Calculated properties

Q: What does ωB97X-D3(BJ) give for gaseous Fe(CO)3(CNMe)⁺ (doublet, cation of: tricarbonyl(methyl isocyanide)iron) (remark: a ground state's spin is unsure)?
A: The maximum Hirshfeld spin on an individual carbonyl ligand is -0.02 and the Hirshfeld spin population on the methyl isocyanide ligand is -0.01.

Q: What does HSE06-D3(BJ)//r2SCAN+rVV10 give for the reaction O-H* + Ru(EtCp)2 → O-Ru(EtCp)* + EtCpH (Ru(EtCp)2 = bis(ethylcyclopentadienyl)ruthenium) at a full inhibitor layer of benzoic acid (bound by PhCOOH + OH* → C7H5O2* + H2O; 0.7 per nm²) on methylated amorphous SiO2 as a model for SiOCH, with 2.8 Si–CH3 nm⁻² and 1.4 OH nm⁻² (1.45 nm² cell) (remark: not checked against measurements; an unconfirmed saddle; one patch of a glass that a learned potential made; the slab may have a lower form)?
A: The ETS relative to the separated reactants is 1.74 eV, the transition-state energy relative to the adsorbed state is 2.66 eV and the inhibitor-induced shift in transition-state energy (inhibited minus uninhibited surface, each at its best site) is 0.50 eV.

Task: estimate the rev-vdW-DF2 result for Ti(NMe2)4 adsorbed on Mo(110), with half a layer of O in threefold hollows (2×1) (coverage 0.89 per nm², reacted: split into TiC6H18N3 (on Mo and O) and C2H6N (on Mo), 1 Ti-N bond opened) (remark: not checked against measurements; other products may be lower).
Answer: reactive adsorption energy from the gas (negative if exothermic) -2.51 eV

Task: estimate the a collision-limit estimate on ωB97M-V//PBE0-D3(BJ) result for the gas-phase reaction Mo(NtBu)2(StBu)2 → Mo(NtBu)2(StBu) + StBu (remark: not checked against measurements).
Answer: log10 of an upper bound on the high-pressure rate constant in s⁻¹ at 200 °C -15.0, log10 of an upper bound on the high-pressure rate constant in s⁻¹ at 300 °C -8.6 and log10 of an upper bound on the high-pressure rate constant in s⁻¹ at 400 °C -4.2

Q: What does r2SCAN + defect scattering theory give for a Cu vacancy defect in tetragonal CuAl2 (copper dialuminide) (I4/mcm) (remark: not checked against measurements)?
A: The average residual resistivity per at.% over crystal directions, dilute limit is 2.35 μΩ cm per at.%, the Δρ0,a/c in the dilute limit is 2.67 μΩ cm per at.% and the residual resistivity increase per at.% of defects along [001], dilute limit is 1.72 μΩ cm per at.%.

Q: What does optB88-vdW//r2SCAN+rVV10 give for the reaction RuO4 → RuO4* (between the inhibitors) at a full inhibitor layer of benzotriazole (bound by benzotriazole → C6H4N3* + ½ H2; 4.7 per nm²) on bare (111) face of copper (1.48 nm² cell) (remark: not checked against measurements; the adsorbed precursor is ionized, so this holds only at about one per cell; the inhibitors move aside, over an unknown barrier; the top may be a constrained point on the way into the layer)?
A: The transition-state energy relative to the adsorbed state is 1.59 eV.

Q: What does scalar-relativistic PBE0 give for a two-atom system of uncharged Ti and Rb in free space (lowest electronic state found, head-on collision, by centre-of-mass energy) (remark: not checked against measurements)?
A: The r_min(E = 1 eV) is 2.258 Å, the r_min(E = 3 eV) is 1.977 Å, the r_min(E = 10 eV) is 1.665 Å, the r_min(E = 30 eV) is 1.378 Å, the r_min(E = 100 eV) is 1.067 Å and the r_min(E = 300 eV) is 0.812 Å.

Q: What does r2SCAN+rVV10 give for a Ga DB (As_2O back-bonded) near Al2O3/In0.5Ga0.5As(001) with cation termination (0.5 Å into the In0.5Ga0.5As from interface 1, the upper cation-terminated (001) face of In0.5Ga0.5As against Al2O3, total charge 0, reaction: Ga• + H2 → Ga-H + H) (remark: one path at one site in one model; the released atom ends up bonded, not free; not checked against measurements)?
A: The ΔEIS vs. DB⁰ + H2(g) is -0.14 eV, the relative energy of the transition state (zero: separated neutral dangling bond and H2 gas molecule) is 0.75 eV and the energy of the separated products relative to the separated reactants is 1.53 eV.